DFT results

polar orthorhombic (Pca21) Hf₀.₅Zr₀.₅O₂ with Ti on 6.25% of the cation sites, clamped to the polar phase's (111) plane at +2% biaxial strain, in its own lowest orientation, one quasi-random Hf15Zr15Ti2O64 cell by HSE06 on r2SCAN+rVV10 geometries (remark: not checked against measurements) => ΔE relative to the polar Pca2_1 film 0.0 meV per formula unit
orthorhombic ZrO₂ (space group Pbca, antipolar), clamped to the polar phase's (001) plane at 0% biaxial strain, in its own lowest orientation by r2SCAN+rVV10 (remark: not checked against measurements) => ΔE relative to the polar Pca2_1 film -13.2 meV per formula unit
monoclinic HfO₂ (P21/c), clamped to the polar phase's (101) plane at +2% biaxial strain, in its own lowest orientation by r2SCAN+rVV10 (remark: not checked against measurements) => ΔE relative to the polar Pca2_1 film 19.0 meV per formula unit
HfO₂ + 3.12 at.% Ca (cation basis), orthorhombic Pbca, antipolar, with 1.56% of O sites empty to balance the dopant charge, clamped to the polar phase's (111) plane at 0% biaxial strain, in its own lowest orientation, one quasi-random Hf31CaO63 cell by DFT-LDA (remark: not checked against measurements) => ΔE relative to the polar Pca2_1 film -15.4 meV per formula unit
monoclinic (P21/c) HfO2 with Mg on 3.12% of the cation sites and compensating vacancies on 1.56% of the O sites, clamped to the polar phase's (111) plane at -2% biaxial strain, in its own lowest orientation, one quasi-random Hf31MgO63 cell by DFT (PBEsol) (remark: not checked against measurements; the monoclinic phase is strongly distorted) => ΔE relative to the polar Pca2_1 film 2.5 meV per formula unit
HfO₂ + 3.12 at.% Ba (cation basis), orthorhombic Pbca, antipolar, with 1.56% of O sites empty to balance the dopant charge, clamped to the polar phase's (111) plane at 0% biaxial strain, in its own lowest orientation, one quasi-random Hf31BaO63 cell by HSE06 on r2SCAN+rVV10 geometries (remark: not checked against measurements) => ΔE relative to the polar Pca2_1 film -16.9 meV per formula unit
Ce-doped orthorhombic Pbcn HfO₂ with 6.25% of cation sites doped, clamped to the polar phase's (111) plane at +3% biaxial strain, in its own lowest orientation, one quasi-random Hf30Ce2O64 cell by r2SCAN+rVV10 (remark: not checked against measurements) => ΔE relative to the polar Pca2_1 film 27.8 meV per formula unit
tetragonal P42/nmc ZrO₂ with Ca substituting 3.12% of the cation sites and charge-compensating vacancies on 1.56% of the O sites, clamped to the polar phase's (111) plane at -2% biaxial strain, in its own lowest orientation, one quasi-random Zr31CaO63 cell by DFT-LDA (remark: the same calculation in r2SCAN+rVV10 missed its lab check) => ΔE relative to the polar Pca2_1 film -26.5 meV per formula unit